Calculated properties

At the optPBE-vdW level, the Y2ZrCo2 (100) surface (Immm, #71) (7.5 Å thick layer) shows a workfunction of 3.40 eV.

According to SOGGA, the Y6RuRh5 (010) surface (Cmmm, #65) (7.2 Å thick layer) has a workfunction of 3.79 eV.

At the r2SCAN meta-GGA level, NbRhP (Pnma, #62) shows a density of electronic states g(E) within roughly 0.4 eV on either side of the Fermi level of 0.582 states/eV per atom, a Hill-averaged shear modulus GH of 89.68 GPa, an isotropic Young's modulus in the Voigt–Reuss–Hill (VRH) scheme of 239.9 GPa, a νH of 0.338, a speed of sound (longitudinal, polycrystalline) of 6.429 km/s and a shear sound speed (polycrystalline) of 3.183 km/s.

According to HISS, the Ni2In3 (11-20) surface (P-3m1, #164) (6.5 Å thick layer) (remark: doubtful: it includes the strain energy of another functional's geometry) has a surface energy γ of 1.18 J/m².

At the HSE06 hybrid DFT level, the CoGa2Al6 (100) surface (Immm, #71) (8.2 Å thick layer) (remark: doubtful) shows a density of electronic states g(E) within roughly 0.2 eV on either side of the Fermi level of 0.314 states/eV per atom.

According to SG4, a neutral Hf vacancy (next to 6 Hf, 1 Sc and 5 Zr) in Sc3Hf4Zr4 (P-1) (44-atom cell, from the pure elements) (remark: doubtful: it includes the strain energy of another functional's geometry) has a formation energy E_f of 2.39 eV.

According to DFT (PBEsol), Si3C2Ge (Pmn2_1, #31) has a cell volume per atom of 12.8 Å³ per atom.

According to r²SCAN+rVV10, Ge2ZnO2Br2 (P-1, #2) has an electron band mass of 0.45 m₀.

According to BLYP, the CrIr3 (111) surface (Pm-3m, #221) (4.4 Å thick layer) (remark: doubtful: it includes the strain energy of another functional's geometry) has a surface energy γ of 1.97 J/m².

According to DFT (PBEsol), the RbCrI3 (100) surface (C2/m, #12) (13.6 Å thick layer) has a highest spin moment of any atom of 3.712 μ_B.

According to HSE06 hybrid DFT, a neutral Sb vacancy in Cs2Li4AsSb (Pmm2) (32-atom cell) has a computed maximum gap around the Fermi energy of 0.635 eV, a computed E_gap (HOMO-LUMO) of 0.000 eV, a net spin magnetisation per cell of 0.998 μ_B and a highest spin moment of any atom of 0.032 μ_B.

According to DFT (PBEsol), the neutral point defect V(Cs) (site 1 of 2) in Cs4CdNi3F12 (R-3m, #166) (supercell size: 40 atoms) has a net spin magnetisation per cell of 13 μ_B and a highest spin moment of any atom of 1.811 μ_B.

At the BEEF-vdW level, AgCu4Al3 (P3m1) shows a density of electronic states g(E) within roughly 0.2 eV on either side of the Fermi level of 0.284 states/eV per atom.

At the DFT (PBEsol) level, the (110) surface of CoNi2B (Cmcm) (10.3 Å film) shows a surface energy γ of 2.83 J/m².

According to r2SCAN meta-GGA, the point defect Te(Bi) (next to 3 Al and 1 Ga) in GaAlBi2 (R3m, #160) (1 out of 14) (remark: doubtful) has a substitution energy E_sub of -0.30 eV.

According to PET-OMat-S (machine-learned potential), Ta3NbW5 (Imm2, #44) has a shear sound speed (polycrystalline) of 2.169 km/s and a θD from elastic constants of 282.4 K.

At the r2SCAN meta-GGA level, the (100) surface of LuCoH3 (Cmcm) (3.5 Å film) shows an electron affinity of 2.19 eV.

According to r²SCAN+SOC, the neutral point defect V(Zn) (8-fold site) in Ca2Zn3Ga4Al (P-4m2, #115) (relative to the pure elements, supercell of 30 atoms) (remark: doubtful: it includes the strain energy of another functional's geometry) has a formation energy E_f of 1.43 eV.

At the DFT (PBEsol) level, the neutral point defect V(Cr) in CaTi2O4-type FeCr2O4 (relative to the pure elements, supercell of 42 atoms) shows a formation energy E_f of 0.19 eV.

According to rVV10, the point defect Al(Ge) (site 2 of 2) in Ge2Sb4S3Te5 (Cm, #8) (1 out of 6) has a substitution energy E_sub of -0.40 eV.

According to SevenNet-0 (machine-learned potential), the L12 VRh3 (111) surface (6.5 Å thick layer) has a surface energy γ of 2.11 J/m².

At the DFT-LDA level, the (10-10) surface of Hf2NiAsP (P63/mmc) (6.5 Å film) (remark: doubtful: it includes the strain energy of another functional's geometry) shows a surface energy γ of 2.22 J/m².

At the r2SCAN meta-GGA level, a neutral Cd-on-Pb antisite (site 2 of 4) in Pb4Cd2SnTe7 (Cm) (42-atom cell) shows a mean radial displacement of the defect's first coordination shell (positive outward) of -0.137 Å and a maximum change in position of a host atom of 0.139 Å.

According to r2SCAN meta-GGA, the ScNi3Ga2 (10-10) surface (P6_3/mmc, #194) (3.5 Å thick layer) has a computed energy gap of 0.00 eV.